According to DFT (PBEsol), BAl3As3Sb (space group Ima2) has an E_form of -0.09 eV per atom. According to DFT (LDA), Ga6Al2TeSe7 (space group P3m1) (+1% biaxial strain in the (10-10) plane, other dimensions held) has a hole effective mass (harmonic mean over directions) of 0.262 m_e. According to PET-OMat-S (machine-learned potential), Y3Sc3FeSb2 (space group Amm2) (+1% uniaxial strain along [010]) has an E_strained − E_unstrained of 0.427 meV/atom and a stress along the uniaxial loading direction (positive for tension) of 0.548 GPa. According to hybrid DFT (HSE06), a two-dimensional crystal of HfTi2Se6 (fixed HfZr2Se6 cell) has a calculated smallest direct gap of 1.200 eV.